hybrid DFT (HSE06) predicts that La3Ge2Cl [Immm] has a calculated energy gap of 0.00 eV.